{"compound": "Co3C", "space_group": "Pnma", "system": "dilute Sn solute", "method": "DFT (r2SCAN)", "heat of solution of Sn [eV]": 2.07, "heat of solution of Sn at saturation [eV]": 2.07, "change of volume by one atom of Sn [Å³]": 11.1}
{"compound": "orthorhombic zirconium disilicide", "space_group": "Cmcm", "system": "dilute solid solution of tin", "method": "DFT-PBEsol", "heat of solution of Sn [eV]": 0.50, "heat of solution of Sn at saturation [eV]": 0.50, "change of volume by one atom of Sn [Å³]": 8.6}
{"compound": "rhombohedral C₂HfTa", "space_group": "R3̄m", "system": "dilute solid solution of tin", "method": "DFT (r2SCAN)", "heat of solution of Sn [eV]": 4.05, "heat of solution of Sn at saturation [eV]": 4.05, "change of volume by one atom of Sn [Å³]": 4.3}
{"compound": "orthorhombic B₆Ta₅", "space_group": "Cmmm", "system": "dilute solid solution of tin", "method": "DFT (r2SCAN)", "heat of solution of Sn [eV]": 4.12, "heat of solution of Sn at saturation [eV]": 4.12, "change of volume by one atom of Sn [Å³]": 2.8}
{"compound": "Cr3Si-type Nb₃Si", "system": "dilute solid solution of tin", "method": "DFT-PBEsol", "heat of solution of Sn [eV]": -1.05, "heat of solution of Sn at saturation [eV]": -0.20, "change of volume by one atom of Sn [Å³]": 8.4}
{"compound": "AlB2-type yttrium disilicide", "system": "dilute solid solution of tin", "method": "DFT (r2SCAN)", "heat of solution of Sn [eV]": 1.02, "heat of solution of Sn at saturation [eV]": 1.02, "change of volume by one atom of Sn [Å³]": 16.3}